DFT results

Within r²SCAN disordered spins, tetragonal Mn2ScB2 (I4/mmm, tetragonal) (transition: Néel) is found to have a mean-field estimate of T_N from the spin-disordered state of 1574 K.